Rb2Mg3F8 (C2/m) | hybrid DFT (HSE06) | calculated least direct gap: 8.47 eV | calculated band gap with spin-orbit coupling: 8.34 eV
Hg₂CdZnS₄ (I-42m, tetragonal) | hybrid DFT (HSE06) | calculated least direct gap: 1.37 eV | calculated band gap with spin-orbit coupling: 1.36 eV | calculated least direct gap with spin-orbit coupling: 1.36 eV
Ba4Se3S (R-3m) | hybrid DFT (HSE06) | calculated least direct gap: 3.06 eV | calculated band gap with spin-orbit coupling: 2.70 eV | calculated least direct gap with spin-orbit coupling: 2.91 eV
Na₂ZnSiO₄ (Pna2₁, orthorhombic) | hybrid DFT (HSE06) | calculated least direct gap: 5.07 eV | calculated band gap with spin-orbit coupling: 5.07 eV